Simulation summary

InGaZnO4 (amorphous, quench rate = 3 K/ps), hydroxyl's O at interstitial H (charge +1); LAK ΔSCF on r2SCAN geometries (remark: a learned potential made the glass; without the cell's charged background, about 0.2 eV higher per unit of positive charge; some sites include a lasting rearrangement of the glass); core-level O 1s binding-energy shift (relative to its element's mean in the defect-free film, mean over 26 sites): 1.40 eV; core-level O 1s binding-energy shift (relative to its element's mean in the defect-free film, lowest of 26 sites): 0.85 eV; core-level O 1s binding-energy shift (relative to its element's mean in the defect-free film, highest of 26 sites): 1.93 eV; core-level O 1s binding-energy shift (relative to its element's mean in the defect-free film, mean over the 4 sites where it's bonded to 2 In and 1 Zn): 1.67 eV; core-level O 1s binding-energy shift (relative to its element's mean in the defect-free film, mean over the 3 sites where it's bonded to 1 In and 1 Ga): 1.30 eV; core-level O 1s binding-energy shift (relative to its element's mean in the defect-free film, mean over the 3 sites where it's bonded to 1 In, 1 Ga and 1 Zn): 1.27 eV
free-standing (100) slab of nonpolar orthorhombic (Pbcn) ZrO2 with 6 cation layers, indexed with a = 5.0 Å, b = 5.6 Å, c = 5.2 Å, coverage of 2 H2O per 29 Å² on each surface; PBEsol on r2SCAN+rVV10 geometries (remark: the same calculation in r2SCAN+rVV10 missed its lab check; the Pbcn crystal isn't quite a minimum); surface energy (mean of both faces, relative to the crystal and free H2O at 0 K): -0.16 J/m2; energy change from the bare film (per H2O taken up, negative if favorable): -1.884 eV